Simulation summary

HSE06 on r²SCAN+rVV10 geometries run on 180° (213̄0) domain wall in wurtzite GaN containing a V_Ga–O_N defect complex, kinked IDB*, kink spacing 2½ cells, migrating by kink motion, charge state -2, defect at fractional coordinates (0.333, 0.667, 0) and (-0.333, 0.333, 0) of the nonpolar parent cell, one defect per 87 Å² of wall (remark: not checked against measurements; uncorrected for its images' field, which can attract the wall) finished: highest overall climb for the wall to pass the defect (easier direction) = 1.780 eV, highest overall climb for the wall to pass the defect (harder direction) = 1.906 eV
DFT-r2SCAN run on amorphous multicomponent oxide with In, Ga and Zn cations in a mole ratio of 1:2:1, In atom (bonded to 5 O; 3.63 Å from the defect) at an O vacancy holding two H (charge 0; as two H on metals; the missing O was bonded to 1 In, 2 Ga and 1 Zn; nearest metals Ga at 1.8 Å, Ga at 2.1 Å, In at 2.1 Å, Zn at 2.6 Å and Zn at 3.6 Å) (remark: such values missed their lab check, which had only other elements; a learned potential made the glass) finished: quadrupole coupling C_Q of ¹¹⁵In = 245 MHz, field-gradient asymmetry η = 0.78
r²SCAN+rVV10 run on adsorbed TiCl₄ on θ-phase TaN(0001) with every next-layer N site taken by NH, coverage 1.12 × 10¹⁴ cm⁻², molecular state (remark: an idealized termination) finished: deformation energy of the surface = 0.02 eV, deformation energy of the adsorbate = 0.12 eV, interaction energy of the deformed adsorbate and surface = -1.06 eV, nonlocal dispersion term of the adsorption energy = -0.36 eV, zero-point energy change on adsorption = -0.01 eV, highest harmonic wavenumber of the adsorbate = 483 cm-1
HSE06 on r²SCAN+rVV10 geometries run on Gd in place of Hf at the 180° domain wall on (110) in polar orthorhombic (Pca21) Hf0.5Zr0.5O2, with the tetragonal pattern reversed and the polar layers in register, cations ordered in planes that alternate along c, charge -1, defect at (0.5, 0.5, 0) of the non-polar parent's cell, one defect per 74 Å² of wall (remark: not checked against measurements; uncorrected for its images' field, which can attract the wall) finished: binding energy to the wall (positive if they attract) = 0.149 eV, size of its energy difference between the two domains = 0.001 eV
HSE06 on r²SCAN geometries (VASP) run on gallium antimonide GaSb (F4̄3m), yttrium on a gallium site at an antiphase domain boundary lying on (110), charge state 0 (remark: not checked against measurements) finished: segregation energy (on the site nearest the fault plane, negative if bound) = 0.612 eV, segregation energy (on the lowest site near the fault, negative if bound) = -0.054 eV
scalar-relativistic r²SCAN run on isolated neutral Rh–Lu diatomic system, putative electronic ground state finished: highest occupied orbital energy (1.4 Å apart) = -3.54 eV, highest occupied orbital energy (1.5 Å apart) = -3.71 eV, highest occupied orbital energy (1.6 Å apart) = -3.87 eV, highest occupied orbital energy (1.8 Å apart) = -4.25 eV, highest occupied orbital energy (2 Å apart) = -4.48 eV
RPBE//rev-vdW-DF2 run on the reaction CO2* → CO* + O* on Mo(110) (remark: not checked against measurements) finished: reaction energy (each species adsorbed separately) = -1.58 eV
transition-state theory with Eckart tunneling on r²SCAN-D4//ωB97X-D3(BJ) run on gas-phase reaction MoH2Cp2 + SiCl(OSiH3)3 → MoH2CpCl + Si(OSiH3)3(cyclo[CHCHCHCHCH]), second reactant: a molecular model of a chloride; surface modeled: silica (remark: not checked against measurements) finished: log10 of the rate constant in cm³ molecule⁻¹ s⁻¹ (100 °C, high-pressure limit) = -43.7, log10 of the rate constant in cm³ molecule⁻¹ s⁻¹ (200 °C, high-pressure limit) = -38.3, log10 of the rate constant in cm³ molecule⁻¹ s⁻¹ (300 °C, high-pressure limit) = -34.6, log10 of the rate constant in cm³ molecule⁻¹ s⁻¹ (400 °C, high-pressure limit) = -32.0
HSE06 on r²SCAN+rVV10 geometries run on 4-layer stack of InSe in AbbA BaaB AccA CaaC stacking, stacking order: bottom → top, anions: uppercase (remark: not checked against measurements) finished: mean electrostatic potential at layer 2's atoms minus layer 1's (from the bottom) = 13.9 mV, mean electrostatic potential at layer 3's atoms minus layer 2's (from the bottom) = 0.1 mV, mean electrostatic potential at layer 4's atoms minus layer 3's (from the bottom) = -13.4 mV
LAK run on Sr-In compound SrIn₄ (C2/m), crystal structure from r²SCAN, cell edges b, c, a in order of increasing length finished: mean Fermi velocity = 7.94 ×10⁵ m/s
harmonic transition-state theory on RPBE//rev-vdW-DF2 run on reaction Ir(CH2CHCHCH2)(Cp)* → Ir(CH2CHCHCH2)* + (Cp)* on Ir(111) (remark: the saddle is mainly another motion than the bond's breaking) finished: log10 of the backward rate constant in s⁻¹ (300 °C, per site at unit coverages) = -16.5, log10 of the reaction probability per collision from the gas (300 °C) = -18.4
RPBE run on atomic Ti adsorbed on the Si/Ti-terminated (101) facet of TiSi (structure type FeB), unreconstructed, termination with the lowest surface energy (remark: not checked against measurements; uses lower magnetic states in which it wasn't relaxed) finished: effective formation energy (against the bulk, stoichiometric crystal at 300 °C) = 0.61 eV